Relaxed structures from a DFT study of interstitial H in amorphous In-Si-Zn oxide (In:Si:Zn = 3:1:2)

They can include metastable forms and reference structures, such as a clean host or a free molecule. Learned potentials proposed many of the starting structures, and made any amorphous part.

A periodic cell (HIn30O85Si10Zn20, charge +1), relaxed in HSE06:
146
Lattice="12.1843 0 0 0 12.1843 0 0 0 12.1843" pbc="T T T"
In 10.019 4.985 0.082
Zn 9.865 10.835 0.297
In 6.428 3.708 0.415
Zn 6.652 9.631 0.474
Zn 3.485 2.325 0.714
O 10.51 6.957 0.689
O 5.76 11.414 0.747
In 3.566 8.203 0.801
In 3.589 11.457 0.805
O 0.463 2.537 0.962
O 1.481 8.266 1.058
O 1.448 10.991 1.131
O 8.356 9.995 1.242
O 7.318 7.472 1.334
O 2.957 4.13 1.411
O 10.652 0.037 1.566
In 0.502 0.595 1.562
O 5.298 2.292 1.581
Zn 9.141 8.128 1.64
O 8.429 1.384 1.663
O 2.733 0.939 2
In 0.756 4.229 2.004
O 4.22 6.682 1.979
Zn 6.414 0.711 2.13
O 9.454 4.454 2.085
In 12.136 7.484 2.206
Si 3.202 5.452 2.272
O 3.771 9.79 2.251
O 6.714 4.424 2.388
Si 9.686 0.818 2.627
O 1.72 6.03 2.551
O 10.66 8.946 2.576
Zn 7.144 6.274 2.793
Zn 8.296 3.111 2.884
O 11.522 5.605 3.024
Zn 7.996 10.53 3.006
In 1.757 10.272 3.116
O 10.358 2.058 3.403
Si 9.959 5.31 3.375
In 5.31 3.303 3.568
O 9.022 6.606 3.639
O 6.334 11.457 3.565
O 0.619 12.081 3.635
O 3.794 4.974 3.726
O 6.973 2.04 3.809
O 9.051 12.02 3.754
O 1.071 3.182 3.91
O 0.723 8.705 3.924
In 2.44 1.064 4.105
In 4.801 10.177 4.097
Zn 4.244 6.884 4.197
O 6.117 6.565 4.427
In 10.631 9.558 4.491
O 3.099 11.235 4.519
O 8.459 9.438 4.559
O 9.867 4.431 4.738
O 3.755 2.492 4.769
In 11.446 3.166 4.975
O 3.619 8.474 5.022
In 7.376 0.503 5.146
In 2.411 4.161 5.227
Zn 12.07 0.039 5.542
H 9.261 2.063 5.532
O 6.024 9.251 5.541
O 5.642 4.174 5.555
In 1.603 7.965 5.611
Zn 9.045 6.836 5.7
O 10.808 7.887 5.734
Si 6.196 5.686 5.781
O 2.575 6.116 5.934
Si 7.581 9.577 5.913
O 10.872 10.855 6.014
O 1.708 0.749 6.133
O 8.629 1.953 6.25
O 5.672 0.859 6.276
O 7.727 5.549 6.261
O 11.365 1.678 6.434
Zn 2.593 11.222 6.546
O 0.371 4.101 6.614
O 7.522 11.069 6.567
O 1.433 9.682 6.781
In 4.858 2.639 6.914
Zn 8.105 3.774 6.899
O 5.285 6.438 6.923
O 8.193 8.427 6.889
In 4.621 8.524 6.986
O 2.94 3.531 7.259
Si 11.168 7.544 7.271
O 0.576 7.147 7.37
In 1.135 2.256 7.508
O 10.227 6.285 7.557
O 4.071 10.551 7.593
Zn 10.499 10.573 7.882
In 5.709 11.747 7.887
In 2.587 5.696 7.965
O 6.477 3.613 8.081
In 10.149 1.73 8.152
O 9.421 3.733 8.371
In 11.358 4.766 8.418
O 11.069 8.712 8.43
Zn 5.856 5.422 8.564
O 3.116 7.92 8.587
In 1.165 8.849 8.651
O 5.867 8.967 8.668
O 4.945 1.427 8.791
O 11.39 12.17 8.753
O 8.371 0.959 8.919
In 7.851 8.461 8.933
O 1.754 0.868 9.027
O 8.866 10.454 8.982
O 11.905 2.806 9.098
O 4.091 5.228 9.323
Zn 6.743 2.227 9.363
O 1.088 5.274 9.392
O 7.225 6.392 9.431
Zn 8.63 5.037 9.651
Si 0.545 12.147 9.708
O 1.043 10.577 9.844
Si 8.248 11.727 9.757
Zn 3.374 1.605 9.921
O 6.606 11.526 9.852
In 4.351 9.014 9.991
O 10.377 5.779 10.235
O 0.616 7.553 10.596
Si 3.789 4.843 10.884
Si 1.1 5.987 10.878
In 10.525 7.815 10.878
O 8.457 8.235 10.878
O 3.228 3.329 10.988
O 0.277 0.585 11.185
In 12.094 2.686 11.172
O 8.887 12.002 11.214
O 6.918 2.103 11.295
Zn 5.826 0.439 11.377
O 2.69 6.019 11.353
O 3.143 9.716 11.495
O 3.884 0.739 11.57
O 10.12 3.013 11.584
In 6.944 6.783 11.573
O 11.081 9.651 11.622
O 7.957 4.914 11.668
O 5.18 5.118 11.679
O 5.418 8.338 11.714
In 0.919 9.65 11.798
Zn 8.827 1.655 11.89
O 0.292 5.01 11.927

A periodic cell (HIn30O85Si10Zn20, charge +1), relaxed in r2SCAN:
146
Lattice="12.1843 0 0 0 12.1843 0 0 0 12.1843" pbc="T T T"
Zn 9.878 10.868 0.271
In 6.574 3.663 0.434
Zn 6.72 9.585 0.47
Zn 3.549 2.305 0.738
O 10.577 7.011 0.666
O 5.823 11.353 0.715
In 3.643 8.178 0.761
In 3.67 11.434 0.813
O 0.663 2.552 0.976
O 1.529 10.982 1.133
O 1.559 8.341 1.246
O 7.295 7.524 1.334
O 8.42 10.006 1.254
O 10.698 0.068 1.5
In 0.565 0.572 1.484
O 5.475 2.161 1.467
O 8.411 1.303 1.604
Zn 9.169 8.143 1.637
O 1.41 5.556 1.795
O 3.639 3.949 1.888
O 2.827 0.912 2.005
O 3.961 6.622 2.01
Zn 6.542 0.67 2.142
O 10.199 4.588 2.071
In 12.159 7.426 2.196
In 0.134 3.976 2.337
Si 2.945 5.343 2.268
O 3.864 9.745 2.269
O 6.962 4.393 2.41
Si 9.691 0.827 2.539
O 10.719 8.977 2.53
Zn 7.125 6.298 2.773
Zn 8.065 10.571 3.01
In 1.816 10.18 3.091
O 10.315 2.154 3.239
Zn 8.427 3.246 3.26
In 5.236 3.257 3.38
Si 10.105 5.488 3.47
O 9.001 6.668 3.547
O 11.656 5.938 3.644
O 6.449 11.505 3.587
O 0.631 12.019 3.607
O 6.984 2.092 3.839
O 9.196 12.039 3.758
O 2.961 5.412 3.889
Zn 4.104 7 4.037
O 0.707 8.703 4.013
In 2.415 1.077 4.084
O 0.757 3 4.086
In 4.876 10.27 4.08
O 5.976 6.625 4.327
In 10.683 9.556 4.459
O 3.119 11.226 4.526
O 9.642 4.39 4.583
O 8.505 9.479 4.574
O 3.64 2.607 4.695
O 3.551 8.491 5.101
In 7.603 0.684 5.231
In 10.966 2.888 5.203
In 2.06 4.176 5.322
O 5.473 4.227 5.336
Zn 12.174 0.008 5.471
O 6.029 9.327 5.549
In 1.56 7.846 5.646
Si 6.076 5.691 5.656
Zn 8.906 6.902 5.7
O 10.636 7.935 5.769
Si 7.597 9.642 5.912
O 1.806 0.733 6.148
O 7.622 5.537 6.12
O 11.231 10.655 6.137
O 5.712 0.867 6.19
O 8.938 2.114 6.175
O 2.426 6.08 6.177
O 11.473 1.422 6.576
O 0.129 4.001 6.601
H 0.457 10.077 6.572
O 7.612 11.136 6.562
Zn 2.721 11.283 6.56
In 4.771 2.642 6.737
Zn 8.136 3.768 6.801
O 1.379 9.751 6.847
O 5.221 6.389 6.889
O 8.129 8.443 6.885
In 4.636 8.492 6.964
O 2.857 3.499 7.281
Si 11.003 7.563 7.297
O 0.425 7.265 7.385
O 10.114 6.249 7.513
In 1.1 2.197 7.554
O 4.076 10.543 7.673
In 5.729 11.807 7.847
O 6.44 3.59 7.888
Zn 10.487 10.594 7.975
In 10.07 1.721 8.138
In 2.795 5.649 8.08
O 9.364 3.744 8.406
In 11.337 4.771 8.41
Zn 5.961 5.389 8.47
O 10.89 8.674 8.531
O 3.112 7.937 8.6
O 5.875 8.914 8.631
O 4.892 1.467 8.703
In 1.133 8.722 8.777
O 8.273 0.925 8.86
In 7.858 8.456 8.948
O 11.337 12.132 8.886
O 8.82 10.448 8.977
O 1.74 0.825 9.079
O 11.873 2.795 9.115
Zn 6.685 2.277 9.262
O 1.131 5.332 9.292
O 4.262 5.142 9.406
O 7.24 6.385 9.423
Zn 8.621 5.031 9.648
Si 8.179 11.719 9.745
O 6.538 11.493 9.848
Si 0.535 12.098 9.773
Zn 3.394 1.572 9.924
In 4.37 9.159 9.945
O 1.043 10.521 9.861
O 10.346 5.875 10.156
O 0.667 7.535 10.659
Si 1.125 5.927 10.822
In 10.493 7.889 10.839
O 8.405 8.281 10.93
Si 3.891 4.816 10.964
O 3.309 3.308 11.11
O 6.955 2.131 11.176
In 12.16 2.695 11.191
O 8.847 11.999 11.19
O 0.322 0.55 11.262
Zn 5.881 0.475 11.421
O 2.71 5.944 11.35
O 3.926 0.704 11.546
O 3.138 9.701 11.498
O 10.168 2.981 11.645
In 6.922 6.763 11.574
O 11.106 9.702 11.59
O 0.197 4.891 11.655
O 8.044 4.939 11.695
O 5.421 8.338 11.67
Zn 8.844 1.656 11.85
O 5.257 5.132 11.792
In 0.941 9.614 11.861
In 10.143 5.026 12.156

A periodic cell (HIn30O85Si10Zn20, charge +1), relaxed in HSE06:
146
Lattice="12.1843 0 0 0 12.1843 0 0 0 12.1843" pbc="T T T"
Zn 9.87 10.87 0.274
In 6.562 3.667 0.428
Zn 6.715 9.569 0.505
Zn 3.563 2.304 0.739
O 10.576 7.008 0.672
O 5.804 11.331 0.704
In 3.622 8.187 0.808
In 3.666 11.436 0.809
O 0.639 2.535 0.969
O 1.532 10.989 1.121
O 7.3 7.52 1.33
O 1.54 8.356 1.266
O 8.423 10.002 1.273
O 10.698 0.07 1.519
In 0.561 0.569 1.487
O 5.48 2.167 1.471
O 8.409 1.286 1.594
Zn 9.176 8.142 1.651
O 1.423 5.546 1.797
O 3.659 3.955 1.896
O 2.827 0.909 1.998
O 3.951 6.625 2.023
O 10.257 4.598 2.067
Zn 6.543 0.676 2.151
In 12.151 7.435 2.199
In 0.157 3.977 2.316
Si 2.952 5.339 2.278
O 3.854 9.756 2.276
O 6.968 4.38 2.399
Si 9.68 0.831 2.542
O 10.727 8.969 2.558
Zn 7.135 6.285 2.768
Zn 8.073 10.577 3.033
In 1.806 10.192 3.082
O 10.286 2.16 3.245
Zn 8.428 3.248 3.277
In 5.244 3.253 3.383
Si 10.132 5.496 3.461
O 9.011 6.655 3.533
O 11.665 5.976 3.647
O 6.434 11.494 3.577
O 0.649 12.037 3.593
O 6.981 2.089 3.836
O 9.178 12.059 3.765
O 2.96 5.402 3.896
O 0.726 8.724 4.032
In 2.432 1.072 4.073
O 0.74 3.034 4.08
Zn 4.109 6.979 4.062
In 4.871 10.272 4.084
O 5.981 6.603 4.321
In 10.695 9.522 4.481
O 3.118 11.228 4.497
O 9.668 4.401 4.571
O 8.524 9.482 4.591
O 3.642 2.604 4.68
O 3.559 8.48 5.117
In 7.608 0.703 5.237
In 10.976 2.902 5.193
In 2.056 4.171 5.318
O 5.476 4.225 5.342
Zn 12.168 0.01 5.459
O 6.039 9.304 5.515
Si 6.082 5.688 5.657
Zn 8.901 6.903 5.706
In 1.58 7.862 5.655
O 10.616 7.926 5.796
Si 7.591 9.645 5.907
O 1.797 0.74 6.126
O 7.626 5.534 6.117
O 11.244 10.647 6.124
O 5.746 0.917 6.211
O 8.937 2.126 6.172
O 2.403 6.073 6.18
O 7.58 11.139 6.543
Zn 2.711 11.283 6.524
O 11.464 1.433 6.558
O 0.133 3.986 6.61
H 0.464 10.075 6.576
In 4.775 2.66 6.744
Zn 8.126 3.765 6.825
O 5.232 6.405 6.876
O 8.106 8.455 6.898
O 1.379 9.759 6.858
In 4.653 8.515 6.964
O 2.851 3.489 7.263
Si 11.013 7.562 7.315
O 0.436 7.294 7.377
In 1.092 2.185 7.542
O 10.142 6.245 7.542
O 4.12 10.557 7.551
In 5.716 11.827 7.834
O 6.431 3.605 7.908
Zn 10.498 10.589 7.973
In 10.08 1.737 8.121
In 2.765 5.631 8.071
O 9.375 3.749 8.412
In 11.34 4.755 8.413
Zn 5.943 5.408 8.473
O 10.904 8.675 8.54
O 3.102 7.944 8.601
O 4.883 1.47 8.696
O 5.842 8.91 8.668
In 1.131 8.73 8.783
O 8.306 0.945 8.858
O 11.346 12.133 8.867
In 7.833 8.478 8.952
O 8.814 10.457 8.958
O 1.737 0.819 9.065
O 11.876 2.787 9.113
Zn 6.677 2.265 9.262
O 1.112 5.34 9.284
O 4.235 5.154 9.393
O 7.229 6.395 9.43
Zn 8.634 5.063 9.643
Si 8.192 11.735 9.725
O 6.554 11.53 9.812
Si 0.533 12.1 9.762
Zn 3.39 1.56 9.926
O 1.034 10.521 9.869
In 4.355 9.017 10.002
O 10.352 5.88 10.177
O 0.67 7.53 10.66
Si 1.117 5.921 10.817
In 10.489 7.884 10.854
O 8.408 8.274 10.912
Si 3.883 4.811 10.953
O 3.318 3.304 11.103
O 0.314 0.558 11.243
O 6.946 2.132 11.183
In 12.131 2.685 11.19
O 8.853 11.995 11.174
O 2.699 5.929 11.338
Zn 5.882 0.456 11.413
O 3.928 0.694 11.547
O 3.13 9.66 11.508
O 10.156 2.989 11.646
O 0.198 4.879 11.646
In 6.939 6.76 11.579
O 11.11 9.682 11.617
O 8.042 4.944 11.709
O 5.405 8.291 11.711
Zn 8.833 1.654 11.844
O 5.256 5.12 11.766
In 0.939 9.613 11.865
In 10.141 5.026 12.159

A periodic cell (HIn30O85Si10Zn20, charge -1), relaxed in r2SCAN:
146
Lattice="12.1843 0 0 0 12.1843 0 0 0 12.1843" pbc="T T T"
Zn 9.873 10.862 0.274
In 6.562 3.682 0.437
Zn 6.719 9.638 0.465
Zn 3.546 2.301 0.749
O 10.585 7.01 0.656
O 5.826 11.391 0.742
In 3.68 8.201 0.841
In 3.659 11.422 0.893
O 0.617 2.565 1.001
O 1.492 10.996 1.148
O 7.334 7.483 1.328
O 8.404 10.018 1.263
O 1.556 8.349 1.372
O 10.666 0.067 1.488
In 0.531 0.578 1.513
O 5.474 2.158 1.479
O 8.399 1.351 1.605
Zn 9.176 8.157 1.625
O 1.43 5.544 1.85
O 3.655 3.942 1.892
O 2.774 0.947 2
O 3.974 6.605 2.029
O 10.158 4.574 2.059
Zn 6.524 0.664 2.194
Si 2.966 5.327 2.307
In 12.141 7.417 2.25
O 3.902 9.757 2.328
In 0.115 3.988 2.358
O 6.97 4.37 2.409
Si 9.669 0.826 2.531
O 10.711 8.957 2.539
Zn 7.137 6.282 2.775
Zn 7.988 10.555 3.027
In 1.791 10.143 3.068
O 10.327 2.133 3.236
Zn 8.412 3.205 3.246
In 5.227 3.226 3.406
Si 10.08 5.443 3.474
O 11.638 5.879 3.638
O 9 6.633 3.594
O 6.392 11.494 3.645
O 0.543 12.042 3.631
O 9.132 12.044 3.723
O 6.979 2.055 3.849
O 3.034 5.364 3.929
In 2.319 1.117 4.075
O 0.759 3.003 4.096
Zn 4.104 7.016 4.056
O 0.669 8.72 4.056
O 5.945 6.484 4.29
In 4.816 10.32 4.351
O 3 11.275 4.394
O 8.557 9.427 4.502
In 10.708 9.562 4.478
O 9.638 4.337 4.581
O 3.635 2.573 4.712
O 3.535 8.473 5.094
In 7.631 0.634 5.249
In 10.961 2.826 5.212
O 5.509 4.146 5.373
In 2.025 4.214 5.351
O 6.144 9.018 5.362
Zn 0.021 12.084 5.59
Si 6.082 5.627 5.655
Zn 8.977 6.834 5.731
O 10.736 7.943 5.804
In 1.519 8.018 5.777
Si 7.62 9.527 5.825
O 7.624 5.502 6.136
O 10.921 10.803 6.086
O 1.812 0.752 6.165
O 8.973 2.091 6.175
O 2.266 6.143 6.197
O 5.896 0.969 6.351
Zn 2.633 11.219 6.441
O 7.538 11.015 6.474
O 11.512 1.421 6.624
O 0.128 3.99 6.597
O 4.42 10.61 6.686
In 4.762 2.628 6.772
Zn 8.121 3.716 6.82
O 8.195 8.381 6.838
O 5.193 6.333 6.87
In 4.72 8.478 6.935
O 1.486 9.774 6.947
O 2.863 3.542 7.275
Si 10.981 7.592 7.364
O 10.158 6.209 7.451
In 1.127 2.206 7.572
O 0.396 7.385 7.601
O 6.446 3.602 7.94
Zn 10.492 10.585 7.939
In 5.696 11.722 7.87
In 2.83 5.728 8.066
In 10.106 1.729 8.157
O 9.39 3.753 8.399
In 11.372 4.782 8.405
Zn 5.968 5.399 8.489
O 5.951 9.089 8.546
O 3.275 7.956 8.623
O 10.577 8.633 8.574
O 4.849 1.446 8.722
In 1.351 8.845 8.795
O 8.306 0.998 8.898
In 7.927 8.531 8.901
O 11.328 12.123 8.922
O 8.808 10.536 8.954
O 1.722 0.826 9.11
O 11.902 2.818 9.133
Zn 6.654 2.237 9.262
O 1.169 5.338 9.297
H 3.998 10.945 9.297
O 4.26 5.131 9.403
O 7.251 6.439 9.39
Zn 8.626 5.061 9.605
Si 8.203 11.785 9.762
Si 0.517 12.108 9.815
O 6.572 11.577 9.881
Zn 3.382 1.508 9.96
In 4.467 9.37 10.007
O 1.028 10.543 9.958
O 10.358 5.88 10.134
O 0.699 7.556 10.676
Si 1.143 5.946 10.82
In 10.509 7.903 10.802
O 8.423 8.312 10.909
Si 3.892 4.818 10.965
O 3.324 3.307 11.124
O 6.938 2.148 11.19
In 12.165 2.725 11.207
O 8.885 12.032 11.206
O 0.299 0.59 11.289
Zn 5.853 0.499 11.447
O 2.717 5.939 11.365
In 6.951 6.807 11.542
O 3.899 0.697 11.609
O 10.164 3.006 11.631
O 3.1 9.621 11.624
O 11.11 9.685 11.636
O 0.207 4.916 11.657
O 8.036 4.957 11.662
O 5.473 8.409 11.669
O 5.261 5.153 11.785
Zn 8.833 1.69 11.856
In 0.945 9.562 11.921
In 10.132 5.047 12.142

A periodic cell (HIn30O85Si10Zn20, charge -1), relaxed in HSE06:
146
Lattice="12.1843 0 0 0 12.1843 0 0 0 12.1843" pbc="T T T"
Zn 9.866 10.86 0.278
In 6.55 3.689 0.431
Zn 6.707 9.632 0.487
O 10.582 7.006 0.658
O 5.806 11.382 0.735
Zn 3.56 2.304 0.757
In 3.663 8.215 0.86
In 3.649 11.425 0.887
O 0.584 2.547 0.996
O 1.488 11.002 1.15
O 7.328 7.478 1.319
O 8.4 10.01 1.275
O 1.539 8.359 1.375
O 10.668 0.063 1.51
In 0.529 0.577 1.529
O 5.48 2.168 1.481
O 8.394 1.322 1.595
Zn 9.175 8.151 1.629
O 1.448 5.534 1.829
O 3.681 3.955 1.912
O 2.775 0.945 2.002
O 3.965 6.619 2.034
O 10.219 4.574 2.053
Zn 6.522 0.662 2.193
In 12.13 7.436 2.242
In 0.148 3.997 2.338
Si 2.974 5.332 2.311
O 3.884 9.77 2.329
O 6.982 4.355 2.4
Si 9.655 0.821 2.536
O 10.709 8.949 2.565
Zn 7.15 6.267 2.766
Zn 7.994 10.551 3.046
In 1.79 10.161 3.072
O 10.287 2.132 3.248
Zn 8.417 3.205 3.264
In 5.239 3.221 3.405
Si 10.112 5.45 3.457
O 11.656 5.913 3.624
O 9.015 6.621 3.566
O 6.379 11.482 3.637
O 0.573 12.065 3.626
O 9.115 12.05 3.731
O 6.977 2.052 3.848
O 3.008 5.378 3.931
In 2.346 1.11 4.078
O 0.749 3.036 4.09
Zn 4.114 7.003 4.071
O 0.687 8.744 4.073
O 5.958 6.482 4.286
In 4.818 10.318 4.354
O 3.013 11.271 4.399
O 8.561 9.423 4.52
In 10.709 9.529 4.499
O 9.672 4.353 4.569
O 3.644 2.573 4.699
O 3.556 8.469 5.111
In 10.971 2.842 5.2
In 7.633 0.648 5.25
In 2.016 4.224 5.352
O 5.51 4.153 5.367
O 6.143 9.032 5.369
Zn 0.016 12.092 5.577
Si 6.092 5.628 5.65
Zn 8.979 6.833 5.737
O 10.717 7.923 5.819
In 1.545 8.034 5.782
Si 7.618 9.536 5.833
O 7.633 5.496 6.122
O 10.947 10.782 6.076
O 1.808 0.754 6.156
O 8.972 2.101 6.169
O 2.257 6.147 6.206
O 5.911 1 6.36
O 7.533 11.029 6.465
Zn 2.646 11.226 6.45
O 11.504 1.433 6.604
O 0.133 3.979 6.604
O 4.436 10.618 6.71
In 4.764 2.647 6.768
Zn 8.114 3.714 6.839
O 8.186 8.392 6.849
O 5.212 6.344 6.856
In 4.732 8.485 6.944
O 1.517 9.773 6.956
O 2.856 3.534 7.254
Si 10.99 7.589 7.376
O 10.184 6.202 7.475
In 1.12 2.199 7.559
O 0.407 7.418 7.591
O 6.436 3.61 7.946
Zn 10.494 10.577 7.933
In 5.695 11.755 7.859
In 10.11 1.738 8.136
In 2.801 5.731 8.071
O 9.395 3.75 8.405
In 11.369 4.764 8.411
Zn 5.949 5.413 8.488
O 3.268 7.955 8.623
O 10.581 8.629 8.578
O 5.94 9.036 8.572
O 4.838 1.449 8.711
In 1.363 8.855 8.794
O 8.33 1.006 8.895
In 7.919 8.528 8.903
O 8.8 10.535 8.941
O 11.33 12.125 8.9
O 1.716 0.822 9.096
O 11.901 2.807 9.129
Zn 6.646 2.232 9.258
O 1.146 5.344 9.286
H 4.005 10.921 9.332
O 4.235 5.126 9.388
O 7.245 6.427 9.401
Zn 8.635 5.071 9.615
Si 8.209 11.79 9.743
O 6.577 11.602 9.845
Si 0.51 12.11 9.8
Zn 3.376 1.498 9.961
In 4.462 9.341 10.017
O 1.011 10.542 9.954
O 10.362 5.877 10.152
O 0.693 7.545 10.679
Si 1.129 5.937 10.815
In 10.512 7.896 10.809
O 8.432 8.295 10.891
Si 3.884 4.81 10.953
O 3.334 3.299 11.124
O 6.926 2.153 11.192
In 12.128 2.709 11.206
O 8.878 12.021 11.192
O 0.287 0.593 11.267
O 2.704 5.919 11.346
Zn 5.848 0.488 11.44
In 6.954 6.813 11.54
O 3.897 0.691 11.61
O 10.143 3.011 11.626
O 0.203 4.896 11.646
O 3.087 9.606 11.629
O 8.032 4.966 11.683
O 5.461 8.401 11.682
O 11.112 9.666 11.658
O 5.256 5.145 11.761
Zn 8.818 1.681 11.85
In 0.942 9.569 11.923
In 10.127 5.046 12.146

A periodic cell (HIn30O85Si10Zn20, charge -1), relaxed in r2SCAN:
146
Lattice="12.1843 0 0 0 12.1843 0 0 0 12.1843" pbc="T T T"
In 10.032 4.993 0.04
Zn 9.838 10.838 0.285
In 6.326 3.715 0.411
Zn 3.469 2.258 0.74
O 10.566 6.935 0.684
In 3.561 8.143 0.715
In 3.58 11.408 0.765
O 5.757 11.373 0.826
O 0.703 2.568 0.999
O 1.476 8.141 0.982
Zn 6.547 9.472 0.956
O 1.42 10.937 1.117
O 3.563 4.125 1.161
O 7.399 7.44 1.284
O 8.407 10.019 1.321
O 10.675 0.081 1.478
In 0.542 0.568 1.519
O 5.369 2.204 1.618
Zn 9.198 8.166 1.608
O 8.488 1.528 1.687
O 2.749 0.883 2.01
O 9.512 4.537 2.121
Si 3.098 5.275 2.131
O 3.955 6.675 2.069
Zn 6.442 0.715 2.215
O 1.507 5.553 2.164
In 12.182 7.355 2.175
O 3.67 9.755 2.151
In 0.205 3.901 2.438
O 6.633 4.527 2.35
Si 9.802 0.955 2.548
O 10.735 8.893 2.555
H 6.092 9.09 2.69
Zn 8.207 3.276 2.83
Zn 7.072 6.382 2.818
Zn 8.105 10.711 3.049
In 1.833 10.215 3.128
O 10.705 2.175 3.153
O 11.47 5.67 3.308
In 5.257 3.324 3.549
Si 9.878 5.366 3.494
O 3.569 4.858 3.664
O 8.926 6.654 3.719
O 6.502 11.649 3.688
O 0.672 11.952 3.674
O 9.243 0.032 3.763
O 7.047 2.248 3.911
O 0.801 8.59 3.87
In 5.031 10.078 3.872
In 2.488 0.972 4.132
O 0.93 2.934 4.14
Zn 4.09 6.792 4.142
O 6.003 6.582 4.424
In 10.696 9.543 4.462
O 3.305 11.16 4.492
O 8.531 9.561 4.572
O 3.763 2.443 4.788
O 9.689 4.382 4.755
O 3.672 8.438 5.037
In 7.654 0.737 5.232
In 11.007 2.856 5.225
In 2.271 4.076 5.236
O 5.516 4.224 5.538
In 1.65 7.989 5.621
O 6.09 9.402 5.626
O 10.81 7.873 5.707
Zn 0.106 12.017 5.66
Si 6.122 5.704 5.781
Zn 8.986 6.875 5.78
O 2.522 6.068 5.851
Si 7.664 9.694 5.938
O 10.932 10.777 6.057
O 1.876 0.665 6.18
O 8.996 2.089 6.236
O 5.854 0.954 6.297
O 7.654 5.562 6.276
Zn 2.808 11.175 6.513
O 11.547 1.404 6.592
O 0.157 4.004 6.617
O 7.69 11.173 6.621
Zn 8.157 3.747 6.818
O 1.487 9.75 6.753
In 4.832 2.647 6.884
O 5.224 6.441 6.947
O 8.26 8.49 6.882
In 4.683 8.548 6.958
O 2.876 3.528 7.243
Si 11.168 7.553 7.249
O 0.587 7.195 7.345
In 1.133 2.218 7.532
O 10.209 6.302 7.536
O 4.152 10.561 7.751
In 2.656 5.752 7.902
Zn 10.485 10.588 7.918
In 5.818 11.799 7.857
O 6.494 3.611 8.035
In 10.106 1.695 8.142
O 9.389 3.727 8.422
In 11.329 4.739 8.417
O 11.056 8.711 8.429
O 3.138 7.945 8.548
Zn 5.875 5.405 8.558
In 1.194 8.884 8.633
O 5.937 8.894 8.658
O 4.927 1.441 8.766
O 8.304 0.939 8.938
In 7.922 8.444 8.936
O 11.316 12.139 8.9
O 1.738 0.833 9.056
O 11.899 2.784 9.138
O 8.876 10.451 9.053
O 4.097 5.188 9.258
O 1.113 5.313 9.268
Zn 6.713 2.257 9.358
O 7.249 6.383 9.396
Zn 8.584 4.987 9.653
Si 8.215 11.72 9.806
Si 0.522 12.15 9.774
Zn 3.375 1.573 9.908
O 1.018 10.573 9.871
O 6.573 11.489 9.893
In 4.419 9.129 9.953
O 10.326 5.79 10.191
O 0.621 7.557 10.532
Si 3.776 4.808 10.827
Si 1.107 5.974 10.774
In 10.551 7.808 10.834
O 3.144 3.314 10.869
O 8.491 8.205 10.891
In 0.052 2.786 11.203
O 0.341 0.619 11.259
O 6.904 2.105 11.291
O 2.689 6.004 11.288
O 8.845 12.042 11.262
O 3.13 9.724 11.436
Zn 5.882 0.398 11.471
O 5.236 5.119 11.499
In 6.94 6.776 11.525
O 3.917 0.755 11.583
O 11.054 9.654 11.612
O 10.231 2.984 11.722
O 7.959 4.873 11.667
O 0.238 4.965 11.706
O 5.393 8.298 11.733
In 0.901 9.599 11.799
Zn 8.832 1.721 11.879
